## Si, interstitial rhenium (Re$_{\mathrm{i}}$), charge 0, spin 1/2, about D2 symmetry, nucleus: Si with 4 Si at 2.32 to 2.39 Å and 1 Re at 2.45 Å, 2.45 Å from the atom with the most spin, mean of 4 alike
PBEsol on HSE06 geometries results
remark: not a gapped ground state in this method; sensitive to the k-mesh
spin-up minus spin-down electron count in the atom's Voronoi cell: 0.065 electrons

## 4H-SiC in P6$_3$mc, complex formed by a silicon monovacancy and antisite carbon on the silicon sublattice (V$_{\mathrm{Si}}$–C$_{\mathrm{Si}}$), 4H polytype, charge -3, spin 1/2, on the hexagonal site of Si and the quasi-cubic site of Si, about Cs symmetry, nucleus: Si with 4 C at 1.86 to 1.92 Å, 1.88 Å from the atom with the most spin, mean of 2 alike
HSE results
spin-up minus spin-down electron count in the atom's Voronoi cell: 0.007 electrons
PAW-sphere s spin population of the atom: -0.004 electrons
p-projected spin magnetization within the atom's PAW sphere: -0.010 electrons
d contribution to the site's PAW-sphere spin magnetisation: 0.010 electrons